Calculated properties

| Formula | Method | Remark | Result | measured |
|---|---|---|---|---|
| PdCoO₂(0001) [R-3m]/zinc sulfide (111)A [F-43m] stack | r2SCAN+rVV10 with HSE06 band edges | this method failed a lab check: a barrier's change between two metals on one substrate | electron Schottky barrier 0.969 eV; hole Schottky barrier 2.44 eV | - |
| zirconium carbide–Cd₂SeTe(001) interface | r2SCAN with HSE06 band edges | this method failed a lab check: a barrier's change between two contacts on one III–V crystal; this method failed a lab check: a barrier's change between two nitrides or other such compounds on Si or Ge | electron Schottky barrier 0.0851 eV; hole Schottky barrier 1.01 eV | - |
| titanium nitride (100) [Fm-3m]/titanium cobalt antimonide (100) [F-43m] stack | r2SCAN+rVV10 with HSE06 band edges | this method failed a lab check: a barrier's change between two metals on one substrate | electron Schottky barrier 0.417 eV; hole Schottky barrier 0.983 eV | - |
| Pbcn W2C(010) on Fd-3m Si(110) | r2SCAN+rVV10 with HSE06 band edges | this method failed a lab check: a barrier's change between two metals on one substrate | electron Schottky barrier 0.759 eV; hole Schottky barrier 0.357 eV | - |
| magnesium–cadmium selenide (10-10) interface | r2SCAN with HSE06 band edges | this method failed a lab check: a barrier's change between two contacts on one III–V crystal; this method failed a lab check: a barrier's change between two nitrides or other such compounds on Si or Ge | electron Schottky barrier -0.357 eV; hole Schottky barrier 1.77 eV | - |
| gold(100) [Fm-3m]/lead zirconate (001) [Pbam] stack | r2SCAN+rVV10 with HSE06 band edges | this method failed a lab check: a barrier's change between two metals on one substrate | electron Schottky barrier 1.53 eV; hole Schottky barrier 2.00 eV | - |
| nickel carbide (01-12) [R-3c]/strontium sulfide (100) [Fm-3m] stack | r2SCAN+rVV10 with HSE06 band edges | this method failed a lab check: a barrier's change between two metals on one substrate | electron Schottky barrier 0.876 eV; hole Schottky barrier 2.54 eV | - |
| tungsten disilicide–aluminum antimonide (110) interface | r2SCAN with HSE06 band edges | this method failed a lab check: a barrier's change between two contacts on one III–V crystal; this method failed a lab check: a barrier's change between two nitrides or other such compounds on Si or Ge | electron Schottky barrier 0.812 eV; hole Schottky barrier 0.759 eV | - |
| tantalum digermanide (10-10) [P6₂22]/hafnium oxide (10-1) [P2₁/c] stack | r2SCAN+rVV10 with HSE06 band edges | this method failed a lab check: a barrier's change between two metals on one substrate | electron Schottky barrier 1.58 eV; hole Schottky barrier 4.08 eV | - |
| bismuth(0001)/single-layer zirconium disulfide junction | r2SCAN+rVV10 with HSE06 band edges | this method failed a lab check: a barrier's change between two contacts, against spectra | electron Schottky barrier 0.247 eV; hole Schottky barrier 1.74 eV | - |
| NdMg₂(111) [Fd-3m]/magnesium sulfide (100) [Fm-3m] stack | r2SCAN+rVV10 with HSE06 band edges | this method failed a lab check: a barrier's change between two metals on one substrate; 4f levels left out | electron Schottky barrier 0.887 eV; hole Schottky barrier 2.95 eV | - |
| P4/mmm TiAl(110) on I4/mmm SnF4(001) | r2SCAN+rVV10 with HSE06 band edges | this method failed a lab check: a barrier's change between two metals on one substrate | electron Schottky barrier -0.106 eV; hole Schottky barrier 5.65 eV | - |
| TiW(110) [Fd-3m] [bcc (110)]/lithium nitride (10-10) [P6/mmm] stack | r2SCAN+rVV10 with HSE06 band edges | this method failed a lab check: a barrier's change between two metals on one substrate | electron Schottky barrier 0.115 eV; hole Schottky barrier 1.89 eV | - |
| silver–aluminum arsenide (001) interface | r2SCAN with HSE06 band edges | this method failed a lab check: a barrier's change between two contacts on one III–V crystal; this method failed a lab check: a barrier's change between two nitrides or other such compounds on Si or Ge | electron Schottky barrier 1.15 eV; hole Schottky barrier 0.847 eV | - |
| Co₂FeAl(110) [Fm-3m]/zinc aluminate (110) [Fd-3m] stack | r2SCAN+rVV10 with HSE06 band edges | this method failed a lab check: a barrier's change between two metals on one substrate | electron Schottky barrier 2.50 eV; hole Schottky barrier 3.54 eV | - |
| Pm-3m BaNbO3(110) on R-3c AlF3(11-20) | r2SCAN+rVV10 with HSE06 band edges | this method failed a lab check: a barrier's change between two metals on one substrate | electron Schottky barrier 2.53 eV; hole Schottky barrier 8.22 eV | - |
| Fm-3m Au(100) on C2/c Li3TaO4(010) | r2SCAN+rVV10 with HSE06 band edges | this method failed a lab check: a barrier's change between two metals on one substrate | electron Schottky barrier 2.68 eV; hole Schottky barrier 3.48 eV | - |
| zirconium dihydride (112) [I4/mmm]/aluminum nitride (11-20) [P6₃mc] stack | r2SCAN+rVV10 with HSE06 band edges | this method failed a lab check: a barrier's change between two metals on one substrate | electron Schottky barrier 2.22 eV; hole Schottky barrier 3.43 eV | - |
| gold(111) [Fm-3m]/gallium(II) sulfide (0001) [P6₃/mmc] stack | r2SCAN+rVV10 with HSE06 band edges | this method failed a lab check: a barrier's change between two metals on one substrate | electron Schottky barrier 0.587 eV; hole Schottky barrier 1.69 eV | Au on GaS: Schottky barrier for holes = 0.75 eV |
| titanium disilicide (001) [Cmcm]/hafnium oxide (10-1) [P2₁/c] stack | r2SCAN+rVV10 with HSE06 band edges | this method failed a lab check: a barrier's change between two metals on one substrate | electron Schottky barrier 1.68 eV; hole Schottky barrier 3.99 eV | - |
| platinum(111) [Fm-3m]/lanthanum oxysulfide (01-11) [P-3m1] stack | r2SCAN+rVV10 with HSE06 band edges | this method failed a lab check: a barrier's change between two metals on one substrate | electron Schottky barrier 2.22 eV; hole Schottky barrier 1.86 eV | - |
| silver(110) [Fm-3m]/In₄Sn₃O₁₂(001) [P-1] stack | r2SCAN+rVV10 with HSE06 band edges | this method failed a lab check: a barrier's change between two metals on one substrate | electron Schottky barrier -0.192 eV; hole Schottky barrier 2.97 eV | - |
| Nb₂AlC(0001) [P6₃/mmc]/strontium hafnate (001) [Pnma] stack | r2SCAN+rVV10 with HSE06 band edges | this method failed a lab check: a barrier's change between two metals on one substrate | electron Schottky barrier 1.26 eV; hole Schottky barrier 4.48 eV | - |
| Ag on AlP(001) | r2SCAN with HSE06 band edges | this method failed a lab check: a barrier's change between two contacts on one III–V crystal; this method failed a lab check: a barrier's change between two nitrides or other such compounds on Si or Ge | electron Schottky barrier 0.889 eV; hole Schottky barrier 1.37 eV | - |
| P63/mmc Os(10-11) on I-42m Cu2ZnGeSe4(103) | r2SCAN+rVV10 with HSE06 band edges | this method failed a lab check: a barrier's change between two metals on one substrate | electron Schottky barrier -0.0458 eV; hole Schottky barrier 0.841 eV | - |
| aluminum(111) [Fm-3m]/CaMg₂As₂(0001) [P-3m1] stack | r2SCAN+rVV10 with HSE06 band edges | this method failed a lab check: a barrier's change between two metals on one substrate | electron Schottky barrier 1.33 eV; hole Schottky barrier 0.515 eV | - |
| iridium oxide (110)/single-layer indium monoselenide junction | r2SCAN+rVV10 with HSE06 band edges | this method failed a lab check: a barrier's change between two contacts, against spectra | electron Schottky barrier 0.921 eV; hole Schottky barrier 1.49 eV | - |
| indium(001)/single-layer antimony telluride junction | r2SCAN+rVV10 with HSE06 band edges | this method failed a lab check: a barrier's change between two contacts, against spectra | electron Schottky barrier -0.228 eV; hole Schottky barrier 0.962 eV | - |
| ScRh₃(100) [Pm-3m]/barium oxide (100) [Fm-3m] stack, lattice match 2 | r2SCAN+rVV10 with HSE06 band edges | this method failed a lab check: a barrier's change between two metals on one substrate | electron Schottky barrier 1.50 eV; hole Schottky barrier 1.73 eV | - |
| NiAs on InAs(110) | r2SCAN with HSE06 band edges | this method failed a lab check: a barrier's change between two contacts on one III–V crystal; this method failed a lab check: a barrier's change between two nitrides or other such compounds on Si or Ge | electron Schottky barrier -0.421 eV; hole Schottky barrier 0.670 eV | - |
| niobium(110) in contact with yttrium tantalate (010) | r2SCAN+rVV10 with HSE06 band edges | - | electron Schottky barrier 1.09 eV | - |
| molybdenum ditelluride (001) [P2₁/m]/barium hexafluorotitanate (11-20) [R-3m] stack | r2SCAN+rVV10 with HSE06 band edges | this method failed a lab check: a barrier's change between two metals on one substrate | electron Schottky barrier 0.704 eV; hole Schottky barrier 5.93 eV | - |